DFT results

## C12H4B2Br2Cl4 [C2/c, #15]
r2SCAN+rVV10 results
average QTAIM atomic volume of C: 10.5 Å^3
average QTAIM atomic volume of H: 6.3 Å^3
average QTAIM atomic volume of B: 3.3 Å^3
average QTAIM atomic volume of Br: 37.4 Å^3
average QTAIM atomic volume of Cl: 28.7 Å^3

## GePt2SiTi2 [Pm, #6]
r2SCAN results
average QTAIM atomic volume of Ti: 10.1 Å^3
average QTAIM atomic volume of Pt: 24.6 Å^3
average QTAIM atomic volume of Ge: 17.9 Å^3
average QTAIM atomic volume of Si: 15.7 Å^3